Calculated properties

loss of one H atom from adsorbed NH₃ to the Ru(0001) surface, leaving NH₂* and H*, at a NH precoverage of 5.9 per nm², simulation cell of 1.02 nm² in the surface plane
functional: optB88-vdW//rev-vdW-DF2
remark: not checked against measurements; the layer rearranges into a lower form than its reference
reaction energy (each species adsorbed separately): -0.11 eV

gaseous Al(iBu), name: isobutylaluminium
functional: ωB97M-V without VV10//ωB97X-D3(BJ)
dipole moment: 0.97 D

non-crystalline InGaZnO₄ formed by cooling at 270 kelvin per picosecond, O atom (neighbours Ga at 1.86 Å (which has 5 O), Ga at 1.87 Å (3 O), Zn at 1.95 Å (5 O); 3.23 Å from the defect) at an O vacancy (charge 0; the missing O was bonded to 1 In, 2 Ga and 1 Zn; nearest metals Ga at 1.5 Å, Zn at 1.7 Å, Ga at 2.4 Å, In at 2.5 Å and In at 3.5 Å)
functional: r2SCAN meta-GGA
remark: such values missed their lab check; a learned potential made the glass; the sign means little, as η is near 1
quadrupole coupling C_Q of ¹⁷O: 5.34 MHz
field-gradient asymmetry η: 0.90

surface-hydroxylated m-HfO₂(1̄11) (2.3 OH_t and 2.3 OH_br per nm²), C atom (in C9H21O3Ti; bonded to H, O and 2 C; one of 3 alike) of the adsorbed product of the step O-H* + Ti(OiPr)4 → O-Ti(OiPr)3* + iPrOH, 0.76 nm⁻² coverage
functional: r2SCAN ΔSCF on r2SCAN+rVV10 geometries
remark: not checked against measurements; the product may have lower forms
core-level C 1s binding-energy shift (relative to C bonded to H, O and 2 C in gaseous Ti(OiPr)4): -0.42 eV
initial-state part of the C 1s shift (relative to C bonded to H, O and 2 C in gaseous Ti(OiPr)4): 0.61 eV
final-state (screening) part of the C 1s shift (relative to C bonded to H, O and 2 C in gaseous Ti(OiPr)4): -1.03 eV

amorphous Ga-Zn-O with Ga:Zn = 5:1, O atom (bonded to 2 Ga and 1 Zn; 2.30 Å from the defect) at interstitial H (charge -1; as a hydroxyl; nearest metals Zn at 2.4 Å, Ga at 2.4 Å, Ga at 2.9 Å, Ga at 3.1 Å and Ga at 3.6 Å)
functional: HSE06 on r2SCAN geometries
remark: such values missed their lab check; a learned potential made the glass; metals trap two of the electrons, and in HSE06 such forms are almost never as stable as charge +1; includes a lasting rearrangement of the glass
quadrupole coupling C_Q of ¹⁷O: 4.23 MHz

amorphous Ga-Zn oxide (Ga:Zn = 1:5), Zn atom (bonded to 4 O; 4.00 Å from the defect) at an O vacancy (charge 0; the missing O was bonded to 1 Ga and 3 Zn; nearest metals Zn at 1.3 Å, Zn at 1.6 Å, Zn at 1.8 Å, Ga at 2.3 Å and Zn at 3.3 Å)
functional: r2SCAN meta-GGA
remark: not checked against measurements; a learned potential made the glass; with the core hole its sign may differ
initial-state Zn 1s binding-energy shift (relative to its element's mean in the defect-free film): -0.11 eV
initial-state Zn 1s binding-energy shift (relative to the same atom without the defect): 0.14 eV

adsorbed manganese cluster of 3 atoms on single-layer WS₂, unreacted on the surface
functional: DFT (PBEsol)
remark: the same calculation in r2SCAN+rVV10 missed its lab check; its magnetic state differs between methods
energy of the heaped or upright form less the flat-lying form: -0.52 eV

bare W(110), WCl5 adsorbed on a full inhibitor layer of bis(dimethylamino)dimethylsilane (bound by SiMe2(NMe2)2 → SiC4H12N* + C2H6N*; 1.3 per nm²), less one molecule per cell,, 1.48 nm² cell
functional: r2SCAN+rVV10
remark: not checked against measurements
molecular adsorption energy (negative if bound): -6.37 eV

the gas-phase dissociation ClNO → NO + Cl
functional: B2GP-PLYP-D3(BJ)//ωB97X-D3(BJ)
remark: not checked against measurements
bond dissociation energy at 0 K: 1.47 eV

amorphous oxide with a metal composition of In:Ga:Zn = 1:2:1, Ga atom (bonded to 4 O; 3.91 Å from the defect) at interstitial H (charge -1; as H on metal; nearest metals Zn at 1.6 Å, Ga at 1.8 Å, In at 3.1 Å, Ga at 3.2 Å and Ga at 3.2 Å)
functional: LAK on r2SCAN geometries
remark: such values missed their lab check; a learned potential made the glass; usually not the lowest form at this charge
quadrupole coupling C_Q of ⁷¹Ga: 15.8 MHz

cubic boron nitride, vacancy–carbon defect pair (Va_N–C_B), ground-state structure at each charge state q
functional: HSE06 hybrid DFT
remark: the pair may not be bound; not checked against measurements
relaxation volume (charge +2, Fermi level at the valence band top): -0.2 Å³
relaxation volume (charge +2, Fermi level at the conduction band bottom): 0.8 Å³
slope of the formation energy with tensile biaxial strain in the (001) plane (charge +2, Fermi level at the valence band top): 9 meV/%
slope of the formation energy with tensile strain under uniaxial stress along [110] (charge +2, Fermi level at the valence band top, minimum over orientations): -2 meV/%
slope of the formation energy with tensile strain under uniaxial stress along [110] (charge +2, Fermi level at the valence band top, maximum over orientations): 11 meV/%

(110)-oriented Si with an otherwise H-saturated surface, reaction GeH3SiH3(g) → GeH3* + SiH3* (dissociative adsorption) at two bonded surface atoms (bare Si and bare Si), periodic cell with a 1.25 nm² cross section
functional: r2SCAN+rVV10
Ge-Si distance at the transition state (a bond that the reaction forms): 2.71 Å
Si-Si distance at the transition state (a bond that the reaction forms): 2.46 Å
Ge-Si distance at the transition state (a bond that the reaction breaks): 2.52 Å